{"formula": "cubic copper tantalum telluride", "sg": "P-43m, #215", "xc": "r2SCAN", "electron effective mass m* [m₀]": 1.06}
{"formula": "rhombohedral Ag2PtBr6", "sg": "R-3, #148", "xc": "r2SCAN+rVV10", "electron effective mass m* [m₀]": 1.64}